Computed values

| crystal | symmetry | system | theory | remark | result |
|---|---|---|---|---|---|
| Ti$_2$Ru$_3$IrAl$_2$ | P4/mmm | molybdenum-on-ruthenium substitution (next to 4 Al and 4 Ti), substitution level 1/12 | r2SCAN+rVV10 | - | substitution energy 2.37 eV |
| O$_2$I | P2$_1$/c | neutral iodine vacancy (4-fold site), periodic cell with 24 atoms | r2SCAN+D3(BJ) | - | mean outward shift of the defect site's first shell of neighbours 0.409 Å; largest shift of a host atom 2.105 Å |
| TiRu2Ni3Al4 | - | (110) film, about 8 Å thick, with Pt for the outermost Al | DFT (r2SCAN) | - | work function 5.07 eV |
| CuAl$_2$Se$_3$I | Cm | (010) facet, 9.7 Å thick | r2SCAN+D3(BJ)-ATM | - | electron affinity 4.13 eV |
| TiSe$_2$ | Fd$\bar{3}$m | (001) facet, 5.0 Å thick | optB88-vdW | doubtful: it includes the strain energy of another functional's geometry | surface energy 0.49 J/m2 |
| La$_2$Cu$_2$O$_5$ | Pbam | (100) facet, 5.4 Å thick | hybrid DFT (HSE06) | doubtful | work function 3.73 eV |
| Sc4Bi2O | I4/mmm | (100) surface, 8.6 Å film | DFT (r2SCAN) | - | work function 3.52 eV |
| CaZn$_2$Bi$_2$ | P$\bar{3}$m1 | (10$\bar{1}$1) facet, 7.0 Å thick | hybrid DFT (HSE06) | - | calculated band gap 0.66 eV |
| chalcopyrite AgInTe$_2$ | - | gold-on-silver substitution, substitution level 1/8 | DFT-PBEsol | - | substitution energy 0.21 eV |
| Fr2LiInCl6 | Fm-3m | neutral Li vacancy, 40-atom cell, from the pure elements | r2SCAN+D4 | - | formation energy 4.78 eV |
| γ-MnO2 | C2/m | (001) surface, 15.0 Å film | DFT (LDA) | not the ground state; doubtful: it includes the strain energy of another functional's geometry | surface energy 1.02 J/m2 |
| 1T-TaS$_2$ | - | chromium-on-tantalum substitution, substitution level 1/9 | r2SCAN+rVV10 | - | substitution energy 0.66 eV |